When an N atom (bonded to 2 C, and to Si of the surface) of intact adsorbed pyridine on Si(100)-(2×1) with the dangling bond of every dimer atom saturated by one F (adsorption density 0.85 nm⁻²) is calculated with r2SCAN+rVV10 (remark: at best metastable, as a reacted form is lower), the minimum N–C bond length is 1.34 Å, the longest N–C bond length is 1.35 Å, the distance from adsorbate N to the bonded surface Si atom is 1.93 Å and the vertical position with respect to the top non-H surface atom prior to adsorption is 0.3 Å.
We ran r2SCAN+rVV10 on an N atom (in C6H18HfN3; bonded to 2 C and Hf; one of 2 alike) of the adsorbed product of the step O-H* + Hf(NMe2)4 → O-Hf(NMe2)3* + HNMe2 on amorphous InGaZnO4 with 6.9 OH per nm² (coverage 0.86 per nm²) (remark: one small patch, and a learned potential made the glass; the surface is metastable, as it has a lower form; the product may have lower forms) and found that its minimum N–C bond length is 1.44 Å, its longest N–C bond length is 1.45 Å, its bond distance R(N–Hf) is 2.05 Å and its vertical position with respect to the top non-H surface atom prior to adsorption is 2.6 Å.